crystal, system, theory, remark, E(TS) w.r.t. isolated passivated site (q = 0) + gas-phase H₂O [eV]
a Ga dangling bond (backed by three N) near the interface of SiO2 on the polar faces of Al0.25Ga0.75N, "0.6 Å into the Al0.25Ga0.75N from interface 1, the metal face, (0001), of Al0.25Ga0.75N against SiO2, total charge 0, reaction: among the atoms of Ga-H + H2O, a step that breaks Ga-H and O-H and forms Ga-O and H-H", HSE06, one path at one site in one model; a more direct path may be much lower; not checked against measurements, -0.96